Within PBEsol, the band of the symmetric Si-C stretch of CH3 bonded to Si (mixed with the symmetric Si-O stretch of O bonded to two Si; one mode per cell) at the reacting site after the step O-H* + SiMe3(NMe2) → O-SiMe3* + HNMe2 on Si(111) with each topmost Si atom capped by a single OH group (cell area 1.2 nm²) (remark: an idealized termination; the product may have lower forms) is found to have a harmonic wavenumber of 636 cm-1. Within transition-state theory with Eckart tunneling on ωB97M-V//ωB97X-D3(BJ), the gas-phase protolysis W(CH3)5Cl + HCl → W(CH3)4Cl2 + CH4 (remark: this method missed its lab check on rates) is found to have a log10 of the reaction probability per collision (100 °C, high-pressure limit) of -11.3, a log10 of the reaction probability per collision (200 °C, high-pressure limit) of -10.0, a log10 of the reaction probability per collision (300 °C, high-pressure limit) of -9.1 and a log10 of the reaction probability per collision (400 °C, high-pressure limit) of -8.5. Within r2SCAN, an In atom (bonded to 6 O; 2.79 Å from the defect) at interstitial H (charge +1; as a hydroxyl; nearest metals In at 2.6 Å, In at 2.7 Å, Ga at 2.7 Å, In at 2.8 Å and In at 3.0 Å) in a-In–Ga–Zn–O with cation ratio In:Ga:Zn = 2:1:2 (remark: such values missed their lab check, which had only other elements; a learned potential made the glass) is found to have a quadrupole coupling C_Q of ¹¹⁵In of -289 MHz and a field-gradient asymmetry η of 0.39. An O atom (bonded to 2 Ga and 1 Zn at 1.84 to 1.96 Å) in amorphous gallium-zinc oxide (1:1 Ga:Zn) (defect-free quenched configuration #3) was studied in HSE06 on r2SCAN geometries (remark: such values missed their lab check; a learned potential made the glass), where its quadrupole coupling C_Q of ¹⁷O equals 5.13 MHz. The La_Mo defect in molybdenum hemicarbide (Mo2C) in #60 (Δμi ≤ 0 and vacancy E_f ≥ 0 as the only bounds on the rich limits, no limits from other compounds) was studied in PBEsol on r2SCAN geometries (remark: not checked against measurements), where its solution energy (Mo-rich, La from bulk La) equals 3.28 eV and its solution energy (C-rich, La from bulk La) equals 2.98 eV. Within r2SCAN, an H on metal at interstitial H (charge -1) in amorphous indium-zinc oxide (2:1 In:Zn) (remark: such values missed their lab check, which had only other elements; a learned potential made the glass; some sites may ionize in a larger cell; some sites aren't minima in HSE06; some sites include a lasting rearrangement of the glass; most sites probably have a lower form) is found to have a size of the quadrupole coupling C_Q of ²H (mean over the 4 sites where it's bonded to 2 Zn) of 0.057 MHz. An O atom (bonded to 2 In and 1 Zn; 3.88 Å from the defect) at interstitial H (charge -1; as H on metal; nearest metals Zn at 1.7 Å, Zn at 1.7 Å, Zn at 2.9 Å, Zn at 3.1 Å and Zn at 3.2 Å) in amorphous indium-zinc oxide (1:5 In:Zn) was studied in HSE06 on r2SCAN geometries (remark: such values missed their lab check; a learned potential made the glass; usually not the lowest form at this charge), where its quadrupole coupling C_Q of ¹⁷O equals 4.53 MHz. one H atom on free-standing monolayer 1H-WS2 with two S vacancies, one in each face and as close as they can be was studied in transition-state theory on HSE06-D3(BJ) on r2SCAN+rVV10 geometries (remark: not checked against measurements; only between two bound sites, not for getting free; leaving the opening costs more; rough, by a factor of ten or more; no tunnelling), where its log10 of the rate of crossing the barrier through the sheet in s⁻¹ (from where it lands, 25 °C) equals 2.3 and its log10 of the rate of crossing the barrier through the sheet in s⁻¹ (from where it lands, 400 °C) equals 8.3. The reaction Si-N + HCl → Si-Cl + H-N of one molecule with one Si-N bond in a-SiCN:H (21 at.% H, Si46N32C26H28) (N bound to 3 Si is displaced from Si with 2 N and 2 C ligands, at a single representative 1.73 Å bond forming Si–N–Si angles of 121° and 122°) was studied in PBE0-D3(BJ) on r2SCAN+rVV10 geometries (remark: the glass is a bond-switching model; this glass's gap and easiest reactions may be those of defects; the attacked bond doesn't fully break), where its calculated gap of the cell at Γ (at the transition state) equals 4.60 eV and its calculated gap of the cell at Γ (in the product) equals 4.68 eV. Within r2SCAN, Mo segregated to the coincidence interface between Cu(111) and N-terminated wurtzite AlN(000-1) (most favourable interstitial site, a single solute atom per 0.72 nm², 13:9 in-plane cell ratio, misoriented by 13.9°, AlN strained -2.2%/-2.2%) (remark: not checked against measurements; an idealized interface, with no sites tried inside the AlN; the cell's two interfaces act on each other across the thin layer) is found to have a segregation energy from a substitutional site in bulk Cu (negative if bound) of -0.76 eV. a wurtzite Al0.86B0.14N(0001) capacitor with short-circuited Al(111) electrodes (8 cation monolayers, minority cation in zigzag chains, fcc Al lattice-matched to the film, abrupt monodomain model, interface on the head side of the polarization) was studied in r2SCAN+rVV10 (remark: not checked against measurements; the electrode is strained by up to 5.2%; an electrode reconstructed), where its distance from the film's outermost cations to the electrode's first plane equals 2.66 Å, its buckling of the electrode's first plane equals 0.28 Å, its Bader charge of the nearer half of the electrode equals -2.60 e/nm², its mean Bader charge of the film's outermost N equals -2.39 e and its greatest height of the film's N beyond its outermost cations equals -0.49 Å. An O atom (neighbours Ga at 1.81 Å (which has 4 O), Ga at 1.91 Å (4 O), Ga at 2.01 Å (6 O); 3.63 Å from the defect) at an O vacancy (charge 0; the missing O was bonded to 3 Ga; nearest metals Ga at 1.4 Å, Ga at 1.8 Å, Ga at 2.2 Å, Ga at 3.4 Å and Ga at 3.4 Å) in amorphous indium-gallium oxide (1:5 In:Ga) was studied in r2SCAN with half a core hole (remark: such values missed their lab check; a learned potential made the glass), where its shift of the onset of the O K-edge absorption (relative to the same atom without the defect) equals -0.07 eV and its shift of the centroid of the O K-edge absorption (relative to the same atom without the defect) equals -0.17 eV. The Y_Sn defect in rutile tin(IV) oxide (charge 0, spin 1/2, about Cs symmetry, nucleus: Sn with 6 O at 1.99 to 2.15 Å, 2.15 Å from the atom with the most spin) was studied in r2SCAN on HSE06 geometries, where its net spin on the atom (in its Voronoi cell) equals -0.007 electrons. Al–CH3CH(CH2)CH3 bond scission in Al(CH3CH(CH2)CH3)3* giving Al(CH3CH(CH2)CH3)2* + CH3CH(CH2)CH3* on Al-terminated Ni2Al3(10-11) was studied in RPBE//rev-vdW-DF2 (remark: this method puts whole depositions too far uphill), where its reaction energy (each species adsorbed separately) equals -1.04 eV. Within G0W0@ωB97X-D3(BJ)//ωB97X-D3(BJ), gaseous NiF(dmamp) (name: (1-dimethylamino-2-methyl-2-propoxo)fluoronickel) (remark: not checked against measurements) is found to have a binding energy of occupied level 37 (counted from the highest, with levels of like energy grouped) of 17.2 eV, a binding energy of occupied level 38 (counted from the highest, with levels of like energy grouped) of 18.4 eV, a binding energy of occupied level 39 (counted from the highest, with levels of like energy grouped) of 18.5 eV, a binding energy of occupied level 40 (counted from the highest, with levels of like energy grouped) of 20.7 eV, a binding energy of occupied level 41 (counted from the highest, with levels of like energy grouped) of 22.5 eV and a binding energy of occupied level 42 (counted from the highest, with levels of like energy grouped) of 23.2 eV. the splitting of the silicon–fluorine bond of Si(SiH3)3–F (a cluster mimicking silicon etched with a halogen) by OH⁻ in water (explicit solvation by 6 further H2O, 1 mol dm⁻³ etchant, by an associative mechanism) was studied in ωB97M-V/C-PCM//B3LYP-D4 (remark: this method missed its lab check), where its Gibbs energy barrier at 25 °C (largest rise from the reactants or any minimum reached first) equals 17.3 kJ/mol and its log10 of the Eyring rate per bond in s⁻¹ (25 °C, 1 mol/L of etchant) equals 9.8. Within TASK on r2SCAN geometries, Na-doped ZnTe (F-43m, 5.6×10²⁰ cm⁻³, 3.12% of Zn sites substituted) (periodically repeated neutral impurity, at the pure host's r2SCAN+rVV10 lattice constants, SOC not included) (remark: not checked against measurements) is found to have an energy of the conduction valley at L relative to the band edge (undoped host) of 0.259 eV and a change on doping in the energy of the conduction valley at L relative to the band edge of 0.016 eV. initially clean monoclinic WO3(001) with 3.7 HBr per nm² adsorbed (1.08 nm² surface cell) was studied in RPBE//r2SCAN+rVV10, where its shift of the vacuum level from the unmodified surface (against the potential deep in the slab) equals 0.44 eV. Within r2SCAN+rVV10, the reaction N-H* + AlMeCl2 → N-AlCl2* + CH4 (first ligand exchange) on (0001) face of β-Si3N4 bearing 6.0 NH2 and 6.0 NH per 100 Å² (1.50 nm² supercell) is found to have a H-C distance at the transition state (a bond that the reaction forms) of 1.42 Å, a Al-N distance at the transition state (a bond that the reaction forms) of 1.84 Å, a N-H distance at the transition state (a bond that the reaction breaks) of 1.39 Å, a Al-C distance at the transition state (a bond that the reaction breaks) of 2.12 Å and a lower bound on the transition state's imaginary frequency of 1393 cm-1. the gas-phase protolysis Pt(CH3)I(CO)2 + HI → PtI2(CO)2 + CH4 was studied in r2SCAN-D4//ωB97X-D3(BJ) (remark: the same calculation in ωB97M-V missed its lab check on transition metals' reaction enthalpies), where its reaction enthalpy at 298 K equals -114.2 kJ/mol. Within LAK on r2SCAN geometries, cubic BN (F-43m) containing 5.3×10²¹ cm⁻³ substitutional Si on B sites (6.25% site fraction) (neutral dopants arranged periodically, fixed undoped r2SCAN cell, without spin-orbit interaction) (remark: not checked against measurements) is found to have a Fermi level above the conduction band edge (undoped host with as many electrons in rigid bands) of 1.097 eV and a density of states at the Fermi level (undoped host with as many electrons in rigid bands) of 8.2e+21 per eV per cm³. Within HSE06 at r2SCAN's lattice, the S_O–Ga_Si complex in α-quartz silicon(IV) oxide (q = +2, point group C1) is found to have a bond length S-O (at the defect) of 1.583 Å. Within transition-state theory on r2SCAN+rVV10, a lone Ni atom adsorbed on W(110) with both in-plane lattice constants expanded by 3% (remark: not checked against measurements) is found to have a rate per path of hopping in the easiest direction (25 °C) of 5400 s⁻¹, a rate per path of hopping in the easiest direction (100 °C) of 240000 s⁻¹, a rate per path of hopping in the easiest direction (250 °C) of 1.8e+07 s⁻¹ and a rate per path of hopping in the easiest direction (400 °C) of 2e+08 s⁻¹. An ordered monolayer of the aminosilane C15H36N2Si (O-H* + R-SiMe2(NMe2) → O-SiMe2R* + HNMe2, R = 11-aminoundecyl) on 4H-SiC(0001), with one OH on each top Si atom (2.04 molecules per nm², 1 per cell) was studied in optB88-vdW on rev-vdW-DF2 geometries (remark: not checked against measurements; on the hexagonally stacked one of this polytype's two terraces), where its reaction energy per molecule (from the uncoated surface and the gas, negative if favourable) equals -1.64 eV.